Task: estimate the DD-RSH-CAM result for a scandium-for-tungsten substitution (ScW) in WO3 in P2_1/c (remark: this charge state isn't settled).
Answer: distance from the Sc atom to its nearest neighbour, O (charge 0) 1.93 Å, displacement of the Sc atom from the lattice site (charge 0) 0.40 Å, distance from the Sc atom to its nearest neighbour, O (charge -3) 1.98 Å and displacement of the Sc atom from the lattice site (charge -3) 0.07 Å